With r2SCAN, we obtain for Ag$_{2}$Cu$_{5}$Ni [R3m] a formation energy from the elements of 0.14 eV atom⁻¹.

Calculations on the (100) surface plane of Pd$_{7}$Pt$_{3}$ [C2/m] (film thickness 6.9 Å) with PBEsol (remark: doubtful) yield a D(E) averaged from about 0.2 eV below to about 0.2 eV above E$_{F}$ of 1.990 states/eV per atom.